{"formula": "CH3I/HfSi(210) (Si termination, lattice parameters b < c < a)", "xc": "rev-vdW-DF2", "shortest bond from adsorbate I to surface Hf [Å]": 2.93, "C-H bond length within the adsorbate [Å]": 1.09, "C-I bond length within the adsorbate [Å]": 2.19}